Simulation summary

## bare (111)-oriented iridium surface, surface Ir atom (bonded to 9 Ir, and to Cl of the adsorbate; 0.1 Å above the adsorbate-free surface's top heavy atom; one of 2 alike) beside intact adsorbed NbCl5, areal coverage of 0.98 per square nanometer
r²SCAN+rVV10 results
min. Ir-Ir bond distance: 2.68 angstrom
longest Ir–Ir bond: 2.77 angstrom
distance from surface Ir to the bonded Cl atom of the adsorbate: 2.39 angstrom